Computed values

| formula | symmetry | theory | reaction energy for loss of solid sulfur [eV per S atom] | first-step mass loss due to S release [%] |
|---|---|---|---|---|
| monoclinic KBiP2S6 | P2_1 | r2SCAN+rVV10 | 0.62 | 19.1 |
| triclinic ScPS4 | P-1 | r2SCAN+rVV10 | 0.41 | 39.3 |
| monoclinic Tl2HfS3 | P2_1/m | r2SCAN | 1.61 | 4.7 |
| monoclinic Cu2SiS3 | - | r2SCAN | 0.98 | 25.5 |